Calculated properties

When an ultrathin sheet of B₂CTe is calculated with GGA-PBEsol (remark: doubtful), the workfunction is 3.02 eV. When a sheet of Ge2Sb4SeTe7 in Cm (2 layers) is calculated with optB88-vdW (remark: doubtful), the workfunction is 4.42 eV. We ran GGA-PBE on the (110) surface of TiNb₂CN₂ in #107 (4.4 Å thick film) and found that its workfunction is 3.15 eV. We ran revPBE on the (001) surface of strontium disilicide (SrSi₂) in #213 (8.2 Å thick film) and found that its workfunction is 3.42 eV.